DFT results

compound, symmetry, system, functional, remark, result
Ta4WC5, I4/mmm, "(110) surface, 8.8 Å film", r2SCAN+SOC, -, work function 3.7 eV
AgCu4Al2, I4/mmm, "(100) surface, 4.5 Å film", GGA-PBEsol, -, work function 4.3 eV
Zn2HgBiI3, Pm, -, LDA, doubtful: it includes the strain energy of another functional's geometry, energy of mixing from Hg3BiI3 and Zn3BiI3 in the Pm structure 0.678 meV/atom
La2Pd2Au3, C2/m, -, GGA-PBEsol, -, bulk modulus 111 GPa
Ni6CuIn5, P-6m2, "Cd_In (site 2 of 4), 1 in 15", HSE, -, substitution energy 0.6 eV
Ba2SrIn2As4 (010), C2/m, 8.7 Å film, GGA-PBEsol, -, ionization potential 3.1 eV
Sc2Co2Zn, -, "(100)-oriented slab, about 10 Å thick (on the ordered crystal's own axes), with Fe for the outermost Co", HSE, -, net moment 0.5 μB per atom
LiIrPb2O6, R3, "Li_i×, 30-atom cell, from the pure elements", r²SCAN, -, defect formation energy -2.3 eV
cubic perovskite strontium ferrate(IV), -, "Ni_Fe, 1 in 8", PBEsol+DMFT, -, largest lasting moment of a d shell in the paramagnet 3.603 μB; largest instantaneous moment of a d shell 3.784 μB
AgCu5 (110), P4/mmm, 7.5 Å film, GGA-PBEsol, -, surface energy 1.6 J/m²
Ti3Ta2NbRu6, P4mm, "Zr_Ta (site 2 of 2), 1 in 4", r²SCAN, -, lattice constant a 4.411 Å; lattice constant c 9.369 Å; mean distance from the doped site to its 8 nearest neighbours 2.747 Å; change in volume per atom 0.823 %
C15 NbCo2, -, "Hf_Co, 1 in 16", GGA-PBEsol, -, substitution energy 0.8 eV
Sc8Te, P-62m, "C_i×, 27-atom cell, Te-rich", r²SCAN, -, defect formation energy -1.6 eV
Pt2Ga2Al (0001), P-3m1, 10.3 Å film, HSE12, -, theoretical band gap 0.0 eV
La3SbO3, C2/m, "Ge_Sb, 25% Ge", r²SCAN, -, lattice constant a 14.02 Å; lattice constant b 4.037 Å; lattice constant c 12.47 Å; mean distance from the doped site to its 21 nearest neighbours 3.793 Å; change in volume per atom -0.457 %
Sn3Cu2Ag, R-3c, -, r²SCAN, -, volume 20 Å³ per atom
Hf2CN, R3m, "V_C×, 28-atom cell", r2SCAN+SOC, -, density of states within about 0.4 eV of the Fermi level 0.381 states/eV per atom
LiCa2Y3S6, C2/m, -, HSE, -, bulk modulus 70 GPa
Sr2Rh4Sn3Bi, P-4m2, "V_Rh× (site 1 of 3), 30-atom cell", r²SCAN, -, density of states within about 0.4 eV of the Fermi level 0.528 states/eV per atom
Au4Cu3, I4/mmm, "neutral Cu vacancy (13-fold site), 35-atom cell, Cu-rich", GGA-PBEsol, -, defect formation energy 0.7 eV
PbAt2, P6_3mc, "two-dimensional (2D) nanosheet, 4 layers", rVV10, -, electron affinity 4.3 eV
Sr4MoO6, R-3c, "K_Sr (6-fold site), 1 in 16", GGA-PBEsol, -, density of states within about 0.4 eV of the Fermi level 0.329 states/eV per atom; spin polarisation near the Fermi level 76.09 %; net spin moment of the cell 7 μB; largest spin moment on one atom 1.043 μB
Ga4AlN2P3, R3m, "Si_Ga (site 3 of 4), 1 in 12", r²SCAN, -, lattice constant a 3.618 Å; lattice constant c 43.75 Å; mean distance from the doped site to its 4 nearest neighbours 1.935 Å; change in volume per atom 0.485 %
ZrCuAl (10-10), P-62m, 11.3 Å film, HSE, -, density of states within about 0.2 eV of the Fermi level 0.622 states/eV per atom
SrSbO2Cl, P2_1/m, -, LDA, -, theoretical band gap 3.3 eV
Na5AgAs2, C2/m, -, GGA-PBEsol, -, volume 23 Å³ per atom
Ta2VMoC2, P3m1, "Mn_V, 1 in 4", N12, -, substitution energy 0.9 eV
SrCd2 (110), Imma, 4.3 Å film, SOGGA, -, surface energy 0.8 J/m²
CsAuSe2S (001), C2/c, 7.0 Å film, optB88-vdW, -, ionization potential 5.0 eV
Pt2Cu4Al9, R3, "Pb_Pt (site 2 of 2), 1 in 4", r²SCAN, -, lattice constant a 7.251 Å; lattice constant c 15.54 Å; mean distance from the doped site to its 11 nearest neighbours 2.947 Å; change in volume per atom 4.045 %
BaIr2Sn2, Cmme, "Ga_Sn (4-fold site), 1 in 12", r²SCAN, -, density of states within about 0.4 eV of the Fermi level 0.536 states/eV per atom
LaAg4Zn8, C2/m, "neutral Ag vacancy (site 1 of 2), 26-atom cell", HSE, -, density of states within about 0.4 eV of the Fermi level 0.414 states/eV per atom